We ran r2SCAN+rVV10 on ordered W0.75Mo0.25Te1.5Se0.5 (P-6m2) and found that its B/G is 1.29, its speed of longitudinal sound waves is 3.13 km/s, its v_t is 1.93 km/s, its v_m is 2.13 km/s, its T_Debye is 219 K and its amorphous limit of the lattice thermal conductivity is 0.46 W/mK.

We ran r2SCAN+rVV10 shifted to the HSE06 gap on C24H16Cl2CuN2O4 (P-1) and found that its direct absorption onset at α = 1 μm⁻¹ is 4.17 eV, its theoretical blueshift of the absorption onset from the bandgap is 1.14 eV, its direct absorption onset at α = 10 μm⁻¹ is 4.86 eV, its α at 589 nm (direct transitions only) is 0.00 per μm and its ideal solar cell efficiency η (thickness L = 0.5 μm, direct absorption) is 0.2 %.

We ran DFT (r2SCAN) on ZrTi3Ru2 (P4/mmm) and found that its zz component of the Zr electric-field-gradient tensor in its principal axis system is -1.48 ×10²¹ V/m², its EFG asymmetry parameter η at the Zr site is 0.00, its modulus of the zirconium nuclear quadrupole coupling e²Qq/h is 6.30 MHz and its highest Zr NQR frequency is 1.89 MHz.

When C12H20N2O (P21) is calculated with r2SCAN+rVV10 shifted to the HSE06 gap, the direct absorption onset at α = 1 μm⁻¹ is 4.26 eV, the theoretical blueshift of the absorption onset from the bandgap is 0.03 eV, the direct absorption onset at α = 10 μm⁻¹ is 4.38 eV, the α at 589 nm (direct transitions only) is 0.00 per μm and the ideal solar cell efficiency η (thickness L = 0.5 μm, direct absorption) is 0.0 %.

When BiPd2 (Cmc21) is calculated with DFT (r2SCAN), the plasma frequency ω_p is 2.95 eV, the v_F,rms is 4.77 ×10⁵ m/s, the ρ_0λ product is 28.7 ×10⁻¹⁶ Ω m², the minimum unscreened plasma frequency is 2.90 eV, the highest plasma frequency ω_p in any direction is 3.01 eV and the product of bulk resistivity and mean free path (ρ_0λ) along the optimal axis is 27.3 ×10⁻¹⁶ Ω m².

When Au4MgSc2La (R-3m) is calculated with DFT (r2SCAN), the L* value is 80, the colour parameter a* is 5, the CIELAB yellow-blue coordinate b* is 11 and the CIELAB chroma is 12.

We ran DFT (r2SCAN) on NiNb3 (Cmmm) and found that its DOS at E_F is 0.81 per eV per atom.

When InCo4Ti3 (R-3m) is calculated with DFT (r2SCAN), the Im ε_inter at ħω = 3 eV is 27 and the Im ε_inter at ħω = 5 eV is 8.7.

When ZrCu2Bi2O4S2 (I4/mmm) is calculated with DFT (r2SCAN), the DOS effective mass m_d* of the conduction band is 0.31 mₑ, the effective density of states in the conduction band at room temperature is 4.3e+18 per cm³, the gap to the next-higher conduction band is 0.85 eV, the hole mass is 1.0 mₑ, the hole density-of-states effective mass is 3.1 mₑ and the valence-band effective DOS at room temperature is 1.4e+20 per cm³.

We ran r2SCAN+rVV10 shifted to the HSE06 gap on KRhBr4 (C2/c) and found that its direct absorption onset at α = 1 μm⁻¹ is 2.95 eV, its theoretical blueshift of the absorption onset from the bandgap is 0.10 eV, its direct absorption onset at α = 10 μm⁻¹ is 3.09 eV, its α at 589 nm (direct transitions only) is 0.00 per μm and its ideal solar cell efficiency η (thickness L = 0.5 μm, direct absorption) is 5.0 %.

When GaTm3O6 (Cmc21) is calculated with DFT (r2SCAN), the shortest Ga–O bond length is 1.83 Å and the shortest Tm–O bond length is 2.15 Å.

We ran r2SCAN+rVV10 shifted to the HSE06 gap on ordered Rb1.5K0.5USe3 (C2/m) and found that its 589 nm refractive index for polarization 15° off the c-axis is 2.09, its refractive index n at 32° from [100] (λ = 589 nm) is 2.30 and its n (E ∥ b, λ = 589 nm) is 2.33.

We ran DFT (r2SCAN) on SnTi3O (Pm-3m) and found that its rigidity modulus is 75.6 GPa, its modulus of elasticity is 191 GPa, its Poisson's ratio σ is 0.27, its density is 6.21 g/cm^3, its K is 136 GPa and its elastic anisotropy (universal index) is 0.00.

We ran DFT (r2SCAN) on GaRu2La6 (C2/m) and found that its real part of the dielectric constant at a wavelength of 633 nm is 0.70 and its imaginary dielectric function ε_2(633 nm) is 25.

When UScS3 (Cmcm) is calculated with DFT (r2SCAN), the hole effective mass along b is 0.86 mₑ, the hole mass along the a-axis is 1.4 mₑ and the hole effective mass along the c axis is 2.0 mₑ.

When Y7La (Fm-3m) is calculated with DFT (r2SCAN), the volume is 34 Å³ per atom.

We ran r2SCAN+rVV10 on PtRh2Te6 (P-31m) (remark: metallic, and in good metals electrons carry most of the heat) and found that its B/G is 2.12, its speed of longitudinal sound waves is 3.32 km/s, its v_t is 1.78 km/s, its v_m is 1.99 km/s, its T_Debye is 205 K and its amorphous limit of the lattice thermal conductivity is 0.46 W/mK.

When C18H24CuN6O10 (P-1) is calculated with r2SCAN+rVV10, the shortest H–O bond length is 0.97 Å, the shortest H–C bond length is 1.08 Å, the shortest C–O bond length is 1.25 Å, the shortest N–C bond length is 1.30 Å, the minimum C–C interatomic distance is 1.38 Å and the shortest N–Cu bond length is 1.96 Å.

We ran DFT (r2SCAN) on W2AlCuO8 (P2/c) and found that its O 2p PDOS per atom integrated over occupied states is 4.9 and its band center ε_2p − E_VBM of occupied O states is -5.54 eV.

We ran DFT (r2SCAN) on AlPd6La2 (P-3m1) and found that its volume is 19 Å³ per atom.

We ran DFT (r2SCAN) on Au2GeTe (R-3m) (remark: metallic, and in good metals electrons carry most of the heat) and found that its B/G is 4.74, its speed of longitudinal sound waves is 3.19 km/s, its v_t is 1.30 km/s, its v_m is 1.47 km/s, its T_Debye is 157 K and its amorphous limit of the lattice thermal conductivity is 0.42 W/mK.

When HgRaF4 (C2/c) is calculated with DFT (r2SCAN), the mean atoms-in-molecules (AIM) basin volume for Ra is 27.9 Å³, the mean atoms-in-molecules (AIM) basin volume for Hg is 20.3 Å³ and the mean atoms-in-molecules (AIM) basin volume for F is 16.2 Å³.

We ran r2SCAN+rVV10 shifted to the HSE06 gap on ZnBaSe2 (Pmc21) and found that its static index of refraction (electronic only) is 2.43, its ε_inf is 5.91, its refractive index at 589 nm is 2.76, its birefringence Δn at long wavelengths is 0.018, its birefringence at 589 nm is 0.077 and its direct absorption onset at α = 1 μm⁻¹ is 2.06 eV.

When ScMnO3 (P21/c) is calculated with r2SCAN+U shifted to the HSE06 gap, the theoretical blueshift of the absorption onset from the bandgap is 0.06 eV, the direct absorption onset at α = 10 μm⁻¹ is 3.31 eV, the α at 589 nm (direct transitions only) is 0.00 per μm and the ideal solar cell efficiency η (thickness L = 0.5 μm, direct absorption) is 12.1 %.

We ran DFT (r2SCAN) on LaAuGa5 (P4/mmm) and found that its shortest Au–Ga bond length is 2.67 Å, its minimum Ga–Ga interatomic distance is 2.84 Å and its shortest La–Ga bond length is 3.09 Å.

When BiPd6Ba12 (Im-3) is calculated with DFT (r2SCAN), the density of states at the Fermi level with spin-orbit coupling is 0.64 per eV per atom.

When Cd3Cs2SiAs4 (C222) is calculated with r2SCAN+rVV10, the valence-band separation E_v1 − E_v2 is 0.02 eV.

When GaRh5Y6 (Immm) is calculated with DFT (r2SCAN), the formation energy is -0.8 eV/atom.

When PuLa3K4O8 (R-3m) is calculated with hybrid DFT (HSE06), the theoretical bandgap energy is 2.6 eV.

When La3Pd3Al (Cmcm) is calculated with DFT (r2SCAN), the reflection dip wavelength λ_dip is 400 nm and the R_min at the reflectivity dip is 39 %.

We ran r2SCAN+rVV10 on Cu7As (Pmmn) and found that its plasma frequency ω_p is 5.93 eV, its v_F,rms is 7.44 ×10⁵ m/s, its ρ_0λ product is 11.2 ×10⁻¹⁶ Ω m², its minimum unscreened plasma frequency is 3.41 eV, its highest plasma frequency ω_p in any direction is 7.27 eV and its product of bulk resistivity and mean free path (ρ_0λ) along the optimal axis is 7.13 ×10⁻¹⁶ Ω m².

We ran DFT (r2SCAN) on MgLa3P2N6 (P-3m1) and found that its optical reflectivity R at 450 nm is 23 %, its optical reflectivity R at 550 nm is 22 %, its optical reflectivity R at 633 nm is 19 % and its optical reflectivity R at 650 nm is 19 %.